monoclinic MgCd2Zn4O7 (Cm), (001) plane strained biaxially by +0.5%
functional: DFT-PBEsol
lowest optical-branch frequency at the BZ center (negative for an imaginary mode): 55.17 cm-1

rhombohedral Mg2Pb2SnS5 (R3m), -1.2% axial strain in the [0001] direction
functional: DFT-PBEsol
lowest optical-branch frequency at the BZ center (negative for an imaginary mode): 38.56 cm-1

monoclinic MoSSe (Cm), (100) plane strained biaxially by +0.75%
functional: GFN1-xTB (tight binding)
remark: doubtful: it relaxed to a cell whose proportions differ from the given one's by over 8%
lowest optical-branch frequency at the BZ center (negative for an imaginary mode): 93.20 cm-1

hcp Co (P6_3/mmc), shear strain of +1.5% between the [1-100] and [0001] directions
functional: DFT-r2SCAN
lowest optical-branch frequency at the BZ center (negative for an imaginary mode): -248.8 cm-1